{"compound": "Cr5Sc", "space_group": "C2/m", "method": "r²SCAN", "average distance from the Cr site to the atoms in its nearest-neighbour shell [Å]": 2.689}